Calculated properties

We ran DSH on SnO2 (tin oxide) (I4/m) and found that its theoretical band gap is 5.47 eV. Measurements on SnO2 (rutile, P42/mnm) find a band gap of 3.5 eV.
We ran PET-MAD-S 1.6 (machine-learned potential) on ilmenite-type ZnSnO3 (R-3) (under uniaxial strain of +3.6% in the [0001] direction, other dimensions fixed) and found that its strain-induced change in total energy is 9.901 meV atom⁻¹ and its uniaxial stress (+ tensile, − compressive) is 7.514 GPa.
We ran DFT (PBEsol) on the Ta-W-Ti compound Ta3W2Ti (P3m1) and found that its theoretical band gap is 0.00 eV.
We ran DFT-LDA on Ag2 Ge1 Hg1 S2 Te2 (Fmm2) and found that its theoretical band gap is 0.00 eV.
When HfRu2Ge (Fm-3m) is calculated with DFT (PBEsol), the bulk modulus is 238 GPa.
When SrPb5S6 (strontium lead sulfide) (C2/m) is calculated with hybrid DFT (HSE06), the cell volume per atom is 26.8 Å3/atom.
We ran DFT (PBEsol) on Ge3 Pt2 Si3 Sr2 (C2) and found that its D(E) averaged from about 0.4 eV below to about 0.4 eV above EF is 0.304 states/eV per atom, its maximum zone-centre phonon frequency ω_max of the modelled cell is 392.0 1/cm and its ΔH_mix relative to SrPtGe3 (I4mm) and SrPtSi3 (I4mm) is 5.294 meV atom⁻¹.
We ran PET-OMat-S (machine-learned potential) on Bi2 In2 Si1 (C2/m) and found that its ΔHf is 0.23 eV/atom.
When HIrS2 (P3m1) is calculated with DFT (r2SCAN), the cell volume per atom is 15.7 Å3/atom.
When CdSe (cadmium selenide) (P4_2/mnm) is calculated with DFT (r2SCAN), the min. optical phonon freq. at Γ (imag. as negative) is 11.62 1/cm.
When Sr4IrRu (P4/mmm) is calculated with BLYP, the cell volume per atom is 32.1 Å3/atom.
We ran DFT (r2SCAN) on MgZnCdO3 (magnesium zinc cadmium oxide) (P1) and found that its cell volume per atom is 13.1 Å3/atom.
We ran PET-MAD-S 1.6 (machine-learned potential) on the Zr-Pt-Ga compound ZrPtGa (P6_3/mmc) (+1.5% uniaxial strain parallel to [11-20]) and found that its strain-induced change in total energy is 2.012 meV atom⁻¹ and its uniaxial stress (+ tensile, − compressive) is 2.507 GPa.
We ran PET-OMat-S (machine-learned potential) on As1 Ca1 Mg2 P1 (P3m1) and found that its bulk modulus is 52 GPa.
When Bi1 In1 Sb1 Te1 (P-1) is calculated with HISS, the theoretical band gap is 0.00 eV.
We ran TASK on C1 S1 Sc2 (R3m) (+2% equibiaxial strain in (0001)) and found that its theoretical band gap is 0.68 eV.